1. rhombohedral Pt1 Te1 (space group R$\bar{3}$m), (11$\bar{2}$0) surface plane, 4.0 Å film: PW91 electron work function 4.45 eV
2. W3MoS7Te (space group Cm), sheet, 2 layers: PBE0@PBE theoretical E$_{g}$ (direct) 2.474 eV
3. rhombohedral S2 Se4 Sn3 (space group R3): PET-MAD-S 1.6+D3(BJ) (machine-learned potential) V/N 25.0 Å3/atom
4. tetragonal O2 Si1 (space group I$\bar{4}$), (110) surface plane, 18.8 Å film: PBE electron affinity χ 4.33 eV [lab value: O2 Si1 (amorphous): electron affinity 0.9 eV (298 K)]
5. monoclinic Cu5 Ni1 (space group C2/m), (010) surface plane, 11.3 Å film: LDA (remark: doubtful: it includes the strain energy of another functional's geometry) surface energy γ 2.14 J/m2
6. monoclinic Ag2 C1 O3 (space group P2$_{1}$/m), (001) surface plane, 15.0 Å film: LAK valence band maximum below the vacuum level 6.43 eV
7. trigonal Al3 C4 Si2 Ti3 (space group P3m1), neutral silicon vacancy (site 2 of 2), 48-atom cell, from the pure elements: PBEsol ΔE$_{f}$ 1.01 eV
8. A15 Mo3Si (space group Pm-3n), neutral N interstitial, 32-atom cell, Si-rich: r²SCAN (remark: doubtful: it includes the strain energy of another functional's geometry) ΔE$_{f}$ 2.76 eV